Calculated properties

Sr2CuFeO6 [Fm-3m]; r2SCAN+U; mean atomic volume 11.3 Å^3/atom